| formula | symmetry | system | method | remark | result |
|---|---|---|---|---|---|
| MgAgBi | P4/nmm | (001) surface, 13.7 Å film | HSE06 | - | work function Φ 3.82 eV |
| potassium hafnium fluoride | P-62m, #189 | - | SevenNet-l3i5 (machine-learned potential) | - | atomic volume 14.4 Å³/atom |
| Li₂MgCoF₆ | R3, #146 | point defect Pb(Li) (6-fold site), 1 in 8 | r2SCAN | - | a-axis length 5.208 Å; unit-cell parameter c 13.78 Å; average distance from the dopant site to its 6 nearest neighbors 2.498 Å; relative change in volume per atom 7.065 % |
| LaAg₂Sn | P6₃/mmc, #194 | point defect Ge(Sn), 1 in 8 | PBEsol | - | substitution energy 0.56 eV |
| In₂S₂Te | I4₁md, #109 | point defect Br(S), 1 in 12 | r2SCAN-L | doubtful: it includes the strain energy of another functional's geometry | substitution energy 0.94 eV |
| Hf5AlSn2 | C2/c | neutral Hf vacancy (6-fold site), 32-atom cell, from the pure elements | PET-OMat-S (machine-learned potential) | - | formation energy 1.46 eV |
| δ-Pd₂Al₃ | - | vanadium-on-Al substitution (6-fold site), 1 in 18 | HSEsol | doubtful | net spin magnetisation per cell 2.835 Bohr magnetons |
| Ba₃AlInO₆ | Cmcm, #63 | - | r2SCAN | - | volumetric mass density 6.146 g/cm^3; average nearest-neighbor distance ⟨d_NN⟩ 2.144 Å; a-axis length 5.694 Å; b-axis lattice constant 21.67 Å; unit-cell parameter c 5.692 Å; average distance from In to its 5 nearest neighbors 2.153 Å |
| diindium trisulfide | - | point defect Br(S) (site 3 of 3) in a sheet, 1 in 12 | HSE06 | doubtful | work function Φ 4.23 eV |
| BaCu₂Al₃ | Cmcm, #63 | point defect Ni(Cu), 1 in 8 | r2SCAN | - | substitution energy -0.49 eV |
| Au₇Al₃ | P6₃mc, #186 | point defect Al(Au)⁰ (12-fold site), 40-atom cell | HISS | - | N(E) within ~0.4 eV of E_F 0.242 states/eV per atom |
| CaHfNi2 | P4/mmm | (110) surface, 4.5 Å film | r2SCAN | - | surface energy σ 1.17 J m-2 |
| Cs3AgO | P63/mmc | - | r2SCAN | - | atomic volume 40.8 Å³/atom |
| YAuSi | P31m | - | r2SCAN | - | N(E) within ~0.4 eV of E_F 0.181 states/eV per atom |
| MgHf₁₂Al₃ | P4/mmm, #123 | point defect Al(Hf)⁰ (site 2 of 5), 32-atom cell, from the pure elements | r2SCAN | - | formation energy -0.41 eV |
| D022 TaPd₃ | I4/mmm, #139 | point defect Ti(Ta), 1 in 9 | r2SCAN+rVV10 | - | substitution energy -0.67 eV |
| Hf₂Zr₂TaS₁₀ | P-3m1, #164 | point defect Oᵢ⁰, 45-atom cell, from the pure elements | rVV10 | - | formation energy -0.98 eV |
| ordered CdSe₀.₂Te₀.₈ | Imm2, #44 | - | PET-OMat-S (machine-learned potential) | - | softest optical mode frequency at q = 0 (negative if unstable) 29.74 cm^-1 |
| ordered Ga₀.₅Al₀.₅As | P3m1, #156 | point defect Si(Al) (site 3 of 3), 1 in 9 | LDA | doubtful: it includes the strain energy of another functional's geometry | substitution energy 1.78 eV |
| K₂ZnGe₂O₆ | C222₁, #20 | point defect Hg(Zn), 1 in 4 | r2SCAN | - | a-axis length 6.424 Å; b-axis lattice constant 9.927 Å; unit-cell parameter c 10.87 Å; average distance from the dopant site to its 4 nearest neighbors 2.224 Å; relative change in volume per atom 2.404 % |
| TiWCo₅RuAl₄ | Pmmm, #47 | - | r2SCAN | - | average distance from Co to its 8 nearest neighbors 2.525 Å |
| MgNi3 | P63/mmc | - | PBEsol | - | N(E) within ~0.2 eV of E_F 0.997 states/eV per atom; spin polarization near E_F -54.72 %; largest local magnetic moment (spin contribution) 0.390 Bohr magnetons; magnetocrystalline anisotropy energy (positive for an easy axis) -0.037 meV atom⁻¹; K_MCA (> 0 for an easy axis) -0.499 MJ/m³; orbital magnetic moment μ_L of the most magnetic species 0.031 Bohr magnetons |
| RbLiZnO₂ | C2/m, #12 | - | HSE06 | - | calculated band gap E_g 3.81 eV |
| hafnium(IV) sulfide | - | atomically thin sheet | sX-LDA | - | calculated largest eigenvalue gap in the neighborhood of the Fermi level 1.485 eV; calculated E_LUMO − E_HOMO 1.485 eV |